First-principles data

- cyclo[CH₂CH₂CH₂CH₂CH₂CH]* + * → cyclo[CH₂CH₂CH₂CH₂CHCH]* + H* over Rh(111): rev-vdW-DF2 (remark: this method missed its lab check) activation energy (Ea) relative to the adsorbed reactant state 0.50 eV